First-principles data

copper tantalum sulfide (100) (P-43m)/lithium hydroxide (001) (P4/nmm) by r²SCAN+rVV10 with HSE06 band edges → valence-band offset (film minus the substrate) 2.13 eV, conduction-band offset (film minus the substrate) -1.21 eV
iridium trifluoride (01-12) (R-3c)/tantalum oxynitride (100) (P2_1/c) by r²SCAN+rVV10 with HSE06 band edges → valence-band offset (film minus the substrate) 0.858 eV, conduction-band offset (film minus the substrate) 1.01 eV
Fm-3m Pd(111) on P2/c ScNbO4(110) by r²SCAN+rVV10 with HSE06 band edges (remark: this method failed a lab check: a barrier's change between two metals on one substrate) → electron barrier height 1.84 eV, hole barrier height 3.30 eV
Ca3AsN [No. 62] by HSE06 with spin-orbit coupling where it matters, at 300 K → HSE06 density-of-states hole mass mdh 0.46 mₑ
niobium-germanium on a silicon(110) substrate by r2SCAN → γ_int 0.374 J m⁻²
copper diselenide (101) (Pnnm)/iron platinum (001) (P4/mmm) interface by r²SCAN+rVV10 → work per unit area to separate the interface into two free surfaces 2.92 J m⁻², shortest nearest-neighbor distance across the interface 2.37 Å, contact potential Vc 0.599 eV
monolayer gallium(II) sulfide stacked on monolayer germanium selenide by r²SCAN+rVV10 with HSE06 band edges → conduction-band offset (top layer minus the bottom layer) -0.344 eV
molybdenum disilicide (110) (I4/mmm)/Sr2PdO3(001) (Immm) interface by r²SCAN+rVV10 → shortest nearest-neighbor distance across the interface 2.24 Å, interfacial dipole 1.88 eV
cesium dichloroiodide (10-11) (R-3m)/copper indium diselenide (101) (I-42d) interface, coincidence cell 2 by r²SCAN+rVV10 → work per unit area to separate the interface into two free surfaces 0.612 J m⁻², shortest nearest-neighbor distance across the interface 2.17 Å, interfacial dipole 1.30 eV
Fm-3m YH2(111) on P-3m1 SnS2(0001) by r²SCAN+rVV10 with HSE06 band edges (remark: this method failed a lab check: a barrier's change between two metals on one substrate) → electron barrier height 0.499 eV, hole barrier height 1.78 eV
Cmmm Ta5B6(010) on P63/mmc WSe2(0001) by r²SCAN+rVV10 → shortest nearest-neighbor distance across the interface 2.92 Å
TlAgTe(001) (Pnma)/SnSb2Te4(0001) (R-3m) by r²SCAN+rVV10 with HSE06 band edges → valence-band offset (film minus the substrate) 0.0925 eV, conduction-band offset (film minus the substrate) 0.754 eV